Computed values

compound; symmetry; system; theory; remark; result
HfZrSe2Te2; No. 156; Te(Se)× (site 2 of 4), supercell of 48 atoms; rVV10; -; "mean outward relaxation of the nearest neighbours around the defect 0.066 Å; max. displacement of host atoms 0.078 Å"
BaCaSnP2; No. 36; -; r²SCAN; -; V/N 29 Å³/atom
TaMo15; No. 221; W(Mo) (site 2 of 4), sublattice concentration 1/30; HSE; -; substitutional energy 0.0 eV
HfZrTaSe6; No. 146; -; r2SCAN+D3(BJ); -; density of electronic states g(E) within roughly 0.2 eV on either side of the Fermi level 0.404 states/eV per atom
LaBrI2; No. 11; (110) slab, 11.6-Å-thick slab; r2SCAN+D4; doubtful: it includes the strain energy of another functional's geometry; γ_surf 0.3 J/m^2
CoTeMoO6; No. 18; sheet, 1L; rVV10; not the ground state; VBM depth below vacuum 6.4 eV
Ca2PtP; No. 38; (010) slab, 8.6-Å-thick slab; HISS; -; density of electronic states g(E) within roughly 0.2 eV on either side of the Fermi level 0.409 states/eV per atom
Hf5In; P4/mmm; neutral He interstitial, 24-atom cell; GGA-PBEsol; -; density of electronic states g(E) within roughly 0.4 eV on either side of the Fermi level 0.984 states/eV per atom
half-Heusler ZrIrAs; No. 216; (110) slab, 12.9-Å-thick slab; r²SCAN; -; γ_surf 1.8 J/m^2
CsLaSTe; R3m; (11-20) surface, 8.9 Å film; optB88-vdW; -; VBM depth below vacuum 4.1 eV
Ag2CdSnS2Se2; No. 5; V(Ag)×, 32-site supercell, all Δμ = 0 relative to the elemental phases; rev-vdW-DF2; doubtful: it includes the strain energy of another functional's geometry; E_form 0.6 eV
Cd2HgSSe2; No. 119; (100) slab, 4.3-Å-thick slab; HSE; -; computed direct band gap 2.405 eV
InGa2Al3Sb6; No. 146; -; HSE12s; -; computed bandgap energy 1.0 eV
Ba2Ag4Ga3Al; No. 21; Al(Ag)× (site 1 of 3), 30-site supercell, all Δμ = 0 relative to the elemental phases; r²SCAN; -; E_form -0.5 eV
Pd4Fe3Pt5Co4Ni4; No. 107; -; optPBE-vdW; -; net magnetic moment μ 1.0 μB per atom
dicalcium cuprate; No. 71; La(Ca), sublattice concentration 1/10; HSE; -; substitutional energy -1.4 eV